Calculated properties

- Mg$_{2}$PdGa in P6$_{3}$/mmc, no. 194: DFT (r2SCAN) magnitude of e²qQ/h at the Ga site 54.8 MHz, maximum gallium nuclear quadrupole resonance (NQR) frequency 27.4 MHz